Computed values

| crystal | symmetry | theory | remark | result |
|---|---|---|---|---|
| Tl₃MnIn₃Br₈ | R3̄m | r²SCAN+U+rVV10 shifted to the HSE06 gap | - | theoretical onset above band gap 0.11 eV; onset of direct absorption at 10 per μm 3.21 eV; direct absorption at 589 nm 0.00 per μm; efficiency of an ideal solar cell 0.5 μm thick by direct absorption 12.1 % |
| ZrRh₅Si | P4/mmm | r2SCAN | - | volume 15 Å³/atom |
| hexagonal Nb₅Ge₃ | - | r2SCAN | - | mean Bader basin volume (Nb) 15.9 Å³; mean Bader basin volume (Ge) 18.6 Å³ |
| Mg₂Ag₇Sn₂Bi | Cmmm | r2SCAN | - | mean Bader basin volume (Mg) 6.7 Å³; mean Bader basin volume (Ag) 21.9 Å³; mean Bader basin volume (Sn) 28.0 Å³; mean Bader basin volume (Bi) 24.6 Å³ |
| CaYIr₂Ge₄ | Immm | r2SCAN | - | bulk modulus 123 GPa |
| Li₃BiI₆ | C2 | r²SCAN+rVV10 | - | volume 33 Å³/atom |
| FeIr3Al4 | I4/mmm | r2SCAN | - | mean interband ε2 from 800 to 2500 nm 8.9 |
| KScCrBr6 | C2/c | HSE06 | - | sizes of the largest moments within atomic spheres (Cr) 3.57 μB |
| LaPd₄In₂Al | R3̄m | r2SCAN | - | wavelength (dip in reflectance) 420 nm; reflectance (dip in reflectance) 35 % |
| Ag3PuCl2F6 | C2/m | r²SCAN+U | - | mean Bader charge (Ag) 0.72 e; mean Bader charge (Pu) 2.91 e; mean Bader charge (Cl) -0.54 e; mean Bader charge (F) -0.66 e |
| Ti₂Nb₄Ga₃C₃ | C2/c | r2SCAN | metallic, and in good metals electrons carry most of the heat | bulk over shear modulus 1.65; longitudinal sound speed 6.77 km/s; transverse sound speed 3.92 km/s; mean sound speed 4.35 km/s; Debye temperature 536 K; minimum lattice thermal conductivity 1.4 W/(m K) |
| CsLiTcI6 | P312 | r²SCAN+rVV10 | - | nearest neighbours (Tc–I) 2.74 Å; nearest neighbours (Li–I) 2.91 Å; nearest neighbours (Cs–I) 3.78 Å |
| Sr₂PN₃ | Cmce | r2SCAN | - | mean electron effective mass 0.56 m_e |
| Li4MnVW2O12 | P1 | r²SCAN+U | - | energy above hull 41 meV/atom; density 5.78 g/cm³ |
| Na₂PuTe₃ | C2/m | r²SCAN+rVV10 | - | distance to the next valence band of its spin 0.02 eV |
| Y4CuGa12 | Im-3m | r2SCAN | - | electrons per atom (filled shells, Ga 4p) 2.0; band centre from the Fermi level (filled shells, Ga 4p) -3.57 eV |